Calculated properties

- CuPt7Au (#44): r²SCAN DOS within ~0.4 eV of E_F 1.151 states/eV per atom, Pt8Au–Cu8Au mixing energy (Immm endmembers as reference) -45.47 meV/atom
- MoIrSi (#62), Vac_Si^×, pure-element reservoirs, 24-atom supercell: r²SCAN-L (remark: doubtful: it includes the strain energy of another functional's geometry) ΔE_f 2.57 eV